Ge-I, substitutional N, most stable geometry for each charge state | r²SCAN | lowest eigenvalue of the elastic dipole tensor in charge state -1, with the Fermi level at the VBM (positive for lattice expansion): -14.5 eV | middle eigenvalue of the elastic dipole tensor, charge state -1, E_F at the valence band maximum (positive for lattice expansion): -14.5 eV | P_max(q = -1, E_F = E_VBM), largest eigenvalue of the elastic dipole tensor (positive = expansion): 4.1 eV